Calculated properties

| Formula | System | Method | ¹⁷O hyperfine coupling (Axx + Ayy + Azz)/3 [MHz] | ¹⁷O axial hyperfine parameter b with A∥ = a + 2b [MHz] | Oxygen-17 quadrupole coupling constant (QCC) [MHz] | net spin within the atom's Voronoi cell [electrons] |
|---|---|---|---|---|---|---|
| α-quartz SiO2 | point defect Nb_Si, charge 0, spin 1/2, about C2 symmetry, nucleus: O with 2 Si at 1.61 to 1.62 Å, 3.55 Å from the atom with the most spin, mean of 2 alike | DD-PBE0 on HSE06 geometries | 0.03 | -0.28 | -5.46 | 0.004 |